Computed values

According to DFT (PBEsol), the (32-54) twin boundary in WC-type MoP (remark: not checked against measurements) has a work of separation of 3.09 J/m².
At the transition-state theory on HSE06-D3(BJ)//r2SCAN+rVV10 level, the reaction GaCl3(g) + H* → GaCl2* + HCl(g) (exchange with a surface group; the two bonds swap partners) at a surface Si atom on Si(001)-(2×1):H (2.36 nm² cell) (remark: not checked against measurements) shows a log10 of the rate constant of crossing the barrier in s⁻¹ (from the adsorbed state, 800 °C) of 7.7 and a log10 of the rate constant of crossing the barrier in s⁻¹ (from the adsorbed state, 1000 °C) of 8.6.
At the hybrid DFT (HSE06) level, a Si atom (bonded to 2 O at 1.63 to 1.65 Å and 2 Ge at 2.34 to 2.39 Å; 0.5 Å into the Si0.5Ge0.5 from the Si0.5Ge0.5/SiO2 interface at the channel's upper face) in a stack of HfO2/SiO2 on Si0.5Ge0.5(001) strained to Si (remark: one small model of the interface; the alloy is an ordered stand-in) shows an intrinsic-atomic-orbital (IAO) charge of Si (ground state) of 1.10 e.
At the PBEsol ΔSCF on r2SCAN+rVV10 geometries level, a Cl atom (bonded to 3 Mo of the surface; one of 3 alike) of reacted GaCl3 (split into Ga (on Mo) and 3 × Cl (on Mo)) on uncovered (110) face of molybdenum (coverage 0.89 per nm²) (remark: its lab check passed, but had no case like this; other products may be lower) shows a core-level Cl 2p3/2 binding energy (from the Fermi level, calibrated to one measured line) of 199.42 eV.
According to ωB97M-V//ωB97X-D3(BJ), the gas-phase protolysis Ru(C2H5)Cp(CO)2 + HCl → RuCpCl(CO)2 + C2H6 (remark: this method missed its lab check on activation energies; one step's saddle wasn't found in DFT) has a transition-state enthalpy at 298 K (relative to the separated reactants, singlet path, step 1 of 2) of 76.2 kJ/mol.
According to r2SCAN+rVV10//rev-vdW-DF2, the reaction Ru(OH)* → RuO* + H* on Al-terminated RuAl(100) (remark: the same calculation in rev-vdW-DF2 missed its lab check) has an activation barrier from the adsorbed reactant of 0.95 eV.
According to rev-vdW-DF2, Ru(cyclo[CH2CHCHCHCHCH]) adsorbed at the (10-11) face of Ru has a shortest bond from adsorbate Ru to surface Ru of 2.30 Å, a shortest bond from adsorbate C to surface Ru of 2.16 Å, a longest C-C bond length within the adsorbate of 1.53 Å and a Ru-C bond length within the adsorbate of 2.13 Å.
At the PBE0-D3(BJ)//ωB97X-D3(BJ) level, the gas-phase ion-pair formation e⁻ + SnEt3 → SnEt2⁻ + C2H5⁺ + e⁻ (remark: not checked against measurements) shows a thermochemical threshold energy at 0 K of 8.82 eV.
At the rev-vdW-DF2 level, the reaction Mo((CH3)3CN)(N(CH3)2)2* → Mo((CH3)3CN)(N(CH3)2)* + N(CH3)2* on Si-terminated Mo3Si(110) (remark: this method puts whole depositions too far uphill) shows a reaction energy (each species adsorbed separately) of -0.63 eV.
According to RPBE//rev-vdW-DF2, the reaction Rh(CH2CHCH2)* → Rh* + CH2CHCH2* on Al/Rh-terminated RhAl(110) (remark: this method puts whole depositions too far uphill) has a reaction energy (each species adsorbed separately) of 0.49 eV.
At the LAK on r2SCAN geometries level, an O atom (neighbours Zn at 1.95 Å (which has 3 O), Zn at 1.98 Å (3 O), In at 2.18 Å (6 O), In at 2.23 Å (5 O); 2.84 Å from the defect) at an O vacancy (charge +1; the missing O was bonded to 1 In, 1 Ga and 2 Zn; nearest metals Zn at 1.9 Å, Zn at 1.9 Å, In at 2.2 Å, Ga at 2.9 Å and Ga at 3.6 Å) in amorphous oxide with a metal composition of In:Ga:Zn = 1:1:2 (remark: not checked against measurements; a learned potential made the glass; it may ionize in a larger cell; this form is never the stable one in HSE06) shows an isotropic ¹⁷O hyperfine coupling of -60.8 MHz, a principal ¹⁷O hyperfine value (smallest in size) of -51.2 MHz, a principal ¹⁷O hyperfine value (middle in size) of -51.4 MHz and a principal ¹⁷O hyperfine value (largest in size) of -79.7 MHz.
At the DFT-LDA level, Te-doped m-HfO2 (P21/c), 12.5 cat% Te (stress-free, one quasi-random Hf28Te4O64 cell) (remark: not checked against measurements) shows an energy relative to the polar Pca21 phase of -47.8 meV per formula unit.
At the LAK on r2SCAN geometries level, an In atom (neighbours O at 2.14, 2.16, 2.19, 2.22, 2.26 and 2.27 Å; nearest metal In at 3.04 Å; 3.77 Å from the defect) at an O vacancy holding one H (charge 0; as H on metal; the missing O was bonded to 3 In; nearest metals In at 2.0 Å, In at 2.1 Å, In at 2.1 Å, Ga at 3.5 Å and In at 3.8 Å) in amorphous oxide with a metal composition of In:Ga:Zn = 3:1:1 (remark: a learned potential made the glass; it may ionize in a larger cell; this form is never the stable one in HSE06) shows a net s spin on the atom (in its PAW sphere) of 0.003 electrons, a net p spin on the atom (in its PAW sphere) of 0.001 electrons and a net d spin on the atom (in its PAW sphere) of 0.001 electrons.
According to r2SCAN+rVV10, a pseudomorphic Cu overlayer on Nb(110) (3 monolayers) has a work function of 4.65 eV, a shortest distance from the first layer to substrate Nb of 2.64 Å, a Bader charge per atom of the first layer of -0.30 e, a magnitude of the top layer's Hirshfeld spin moment per atom of 0.00 μB and a top layer's d-band centre relative to the Fermi level of -2.09 eV.
According to a mean-field microkinetic model on RPBE//rev-vdW-DF2 (worse than guessing on published processes), thermal ALD of Ni2Si on Ni-terminated δ-Ni2Si(100) (axes b < a < c) from Ni(EtCp)2, then Si2H6 (doses: 10 Pa for 2 s then 100 Pa for 10 s, with 5 s purges) (remark: this model missed its lab check; growth from the precursor alone may be false; the model has no sink for the precursor's carbon, so any that stays limits growth; saturation is unsure, as dense layers rebuild the surface; no growth of Ni2Si; that may be false, as this functional puts deposition too far uphill) has a net Ni growth per cycle (400 °C) of 0.00 atoms/nm² and a net Si growth per cycle (400 °C) of 0.00 atoms/nm².
According to hybrid DFT (HSE06), LuIrSi (Pnma, No. 62) (r2SCAN structure, axes b < a < c) has a ballistic conductance per area (across the (001) plane) of 0.165 ×10¹⁵ S/m², a ballistic conductance per area (across the (100) plane) of 0.111 ×10¹⁵ S/m², a ballistic conductance per area (across the (010) plane) of 0.177 ×10¹⁵ S/m², a ballistic conductance per area (across the (110) plane) of 0.162 ×10¹⁵ S/m², a ballistic conductance per area (across the (101) plane) of 0.146 ×10¹⁵ S/m² and a ballistic conductance per area (across the (011) plane) of 0.184 ×10¹⁵ S/m².
According to HISS, V_O in a-In-Ga-Zn-O (In:Ga:Zn = 2:1:2) (161-atom sample no. 6, Fermi level at the conduction band minimum, against ½O2) (remark: a learned potential made the glass; not checked against measurements; the highest saddle's energy is only estimated; corrected for the glass's own relaxation) has a lowest formation energy plus long-range migration barrier (charge +2) of 4.33 eV.
At the r2SCAN+rVV10 level, monoclinic (P21/c) HfO2 with Mn on 9.38% of the cation sites and compensating vacancies on 4.69% of the O sites (stress-free, one quasi-random Hf29Mn3O61 cell) (remark: not checked against measurements; the polar phase is strongly distorted) shows an energy relative to the polar Pca21 phase of -28.1 meV per formula unit.
According to CCSD(T)//ωB97X-D3(BJ), gas-phase ion-pair production with cation rearrangement (e⁻ + CH2SiH3 → SiH3CH⁺ + H⁻ + e⁻) (parent molecule: silylmethyl radical) (remark: not checked against measurements) has a thermochemical threshold energy at 0 K of 10.40 eV.
According to HISS, Ge substituting for N in hexagonal GaN (net spin 0 μB at charge +5 and 1 μB at charge +4, in a metastable form at charge +5) (remark: it has rearranged away from the named sites; the same atoms are lower as another defect; one charge is never the lowest (negative U); an unsure charge correction; such values missed their lab check) has a vertical emission energy if radiative (electron capture at charge +5) of 3.03 eV and a vertical photoionization energy (hole release from charge +5) of 1.03 eV.
At the a collision-limit estimate on ωB97M-V//PBE0-D3(BJ) level, the gas-phase reaction InCl2(NMe2) → InCl2 + NMe2 (remark: not checked against measurements) shows a log10 of an upper bound on the high-pressure rate constant in s⁻¹ (200 °C) of -6.0, a log10 of an upper bound on the high-pressure rate constant in s⁻¹ (300 °C) of -1.5 and a log10 of an upper bound on the high-pressure rate constant in s⁻¹ (400 °C) of 1.6.
According to DFT (r2SCAN), W self-diffusion along the Σ17 (530)[001] symmetric tilt grain boundary in bcc W (remark: this method missed its lab check) has a migration barrier of the W vacancy (along [001]) of 1.45 eV, a migration barrier of the W vacancy (along [3-50]) of 1.45 eV, a migration barrier of the W self-interstitial (along [001]) of 1.12 eV and a migration barrier of the W self-interstitial (along [3-50]) of 1.74 eV.
According to HSE06 on r2SCAN geometries, an In atom (neighbours O at 2.05, 2.11, 2.12, 2.12 and 2.32 Å; nearest metal Zn at 3.23 Å; 2.29 Å from the defect) at an O vacancy (charge +1; the missing O was bonded to 3 In and 1 Ga; nearest metals In at 2.1 Å, In at 2.3 Å, Ga at 2.7 Å, In at 2.8 Å and In at 3.6 Å) in non-crystalline InGaZnO4 formed by cooling at 270 kelvin per picosecond (remark: not checked against measurements; a learned potential made the glass; it may ionize in a larger cell; this method's Ga and In couplings were 30 to 70% too small in two measured radicals; the isotropic part lacks core polarization; this form is never the stable one in HSE06) has an isotropic ¹¹⁵In hyperfine coupling of 123 MHz, a principal ¹¹⁵In hyperfine value (smallest in size) of 116 MHz, a principal ¹¹⁵In hyperfine value (middle in size) of 117 MHz and a principal ¹¹⁵In hyperfine value (largest in size) of 136 MHz.
According to PBEsol on rescaled r2SCAN geometries, a free-standing 1.28 nm diameter [001] nanowire of MoSi2 (I4/mmm, No. 139) (75 atoms per repeat, as Mo25Si50) (remark: functionals differ widely on its moments; its moments gain little, and may vanish with more k-points) has a largest atomic magnetic moment of 0.00 μB.
According to r2SCAN+rVV10, Ag_4 cluster on the clean Ta-terminated θ-TaN(0001) surface (unreacted with the surface) (remark: this method missed its lab check; the slab's magnetism may be an artefact) has an energy of the heaped or upright form less the flat-lying form of 1.21 eV.
At the r2SCAN + Boltzmann transport with a constant mean free path level, CaZnSn (P6_3/mmc, No. 194) (r2SCAN structure) (remark: not checked against measurements) shows a transverse orbital magnetoresistance Δρ/ρ (averaged over three axes, with field times mean free path at 100 T nm) of 3.9 %, a transverse orbital magnetoresistance Δρ/ρ (averaged over three axes, with field times mean free path at 1000 T nm) of 160 %, a longitudinal orbital magnetoresistance Δρ/ρ (averaged over three axes, with field times mean free path at 100 T nm) of 0.67 % and a longitudinal orbital magnetoresistance Δρ/ρ (averaged over three axes, with field times mean free path at 1000 T nm) of 9.6 %.
According to rev-vdW-DF2//r2SCAN+rVV10, the etch step *PtCl + *Cl → PtCl2(g) (the Pt is an adatom, and takes Cl from the terrace) on Pt(111) with 3.7 Cl per nm² on its terrace (1.07 nm² cell) (remark: not checked against measurements; its electronic state is in doubt) has a reaction energy (to the adsorbed products, before desorption) of -0.24 eV and a reaction energy (to the adsorbed product in its lowest form found) of -0.50 eV.
At the DFT (r2SCAN) level, a Zn atom (bonded to 4 O; to 5 O without the defect; 2.22 Å from the defect) at an O vacancy (charge 0; the missing O was bonded to 2 In, 1 Ga and 1 Zn; nearest metals Ga at 1.7 Å, In at 2.0 Å, In at 2.2 Å, Zn at 2.2 Å and Zn at 3.1 Å) in amorphous In-Ga-Zn oxide (In:Ga:Zn = 2:1:1) (remark: not checked against measurements; a learned potential made the glass; it may ionize in a larger cell; with the core hole its sign may differ) shows an initial-state Zn 1s binding-energy shift (relative to its element's mean in the defect-free film) of 0.24 eV and an initial-state Zn 1s binding-energy shift (relative to the same atom without the defect) of 0.32 eV.
At the hybrid DFT (HSE06) level, Cd substituting for Ge in ordered Ge0.25Si0.75 (P-4m2, No. 115) (an ordered alloy) (remark: a charge may not be stable; a further charge may be stable; this method missed its lab check) shows a lowest stable charge of -2 e.
According to r2SCAN+rVV10//rev-vdW-DF2, SiH3Cl adsorbed on the (10-12) facet of NbSi2 with Si as the terminating layer (remark: the same calculation in rev-vdW-DF2 missed its lab check; some starts fell apart, so it may be short-lived) has an adsorption energy (negative if bound) of -1.03 eV and a formation energy (against SiH4(g), HCl(g) and H2(g)) of -1.82 eV.
According to r2SCAN + Boltzmann transport with a constant mean free path, LuPt2Si2 (I4/mmm) (r2SCAN structure) (remark: this method missed its lab check; a component's sign depends on the scattering that is assumed) has an ordinary weak-field Hall coefficient at 295 K (negative if electron-like) (field along a) of 1.94 ×10⁻¹⁰ m³/C, an ordinary weak-field Hall coefficient at 295 K (negative if electron-like) (field along c) of 0.306 ×10⁻¹⁰ m³/C and an ordinary weak-field Hall coefficient at 295 K (negative if electron-like) (averaged over directions) of 1.40 ×10⁻¹⁰ m³/C.
According to CCSD(T)//ωB97X-D3(BJ), the gas-phase dissociation IrO2Cl → IrO2 + Cl (remark: not checked against measurements; some of this molecule's thresholds have a large triples correction) has a bond dissociation energy at 0 K of 3.43 eV.